| Formula | Symmetry | Case | Method | Remark | Result |
|---|---|---|---|---|---|
| tetragonal Sr2ScPd7P3 | I-4m2 | neutral missing P atom (5-fold site), 26-atom supercell, elemental reference states | GGA-PBEsol | - | energy of formation 2.71 eV |
| hexagonal CaNi3Si2 | P6/mmm | neutral Ni antisite on the Si site, calculated in a cell of 36 atoms | GGA-PBEsol | - | D(E) averaged from about 0.4 eV below to about 0.4 eV above EF 0.548 states/eV per atom |
| NbTi2Te6 | C2/m | sheet, 1 layer | MS-PBEl | doubtful: it includes the strain energy of another functional's geometry | ΔEf -0.64 eV/atom |
| TaNb2MoS8 | Pmm2 | neutral Mo-on-Nb antisite (site 2 of 2), 24-atom cell | OFR2 | - | D(E) averaged from about 0.4 eV below to about 0.4 eV above EF 0.550 states/eV per atom |
| orthorhombic Si7C5Ge2 | Imm2 | - | HSE | - | D(E) averaged from about 0.4 eV below to about 0.4 eV above EF 0.089 states/eV per atom |
| trigonal SrLaZn2Si2 | P-3m1 | (11-20) slab, 6.3 Å thin film | r²SCAN | - | E_surf 1.22 J/m2 |
| Co3AuSn2 | P-3m1 | (10-10) surface, 7.5 Å film | HSE | doubtful: it includes the strain energy of another functional's geometry | E_surf 0.34 J/m2 |
| orthorhombic NiCu | Pnma | (100) slab, 10.5 Å thin film | HSE | - | D(E) averaged from about 0.2 eV below to about 0.2 eV above EF 0.198 states/eV per atom; maximum site-projected spin moment 0.997 μB |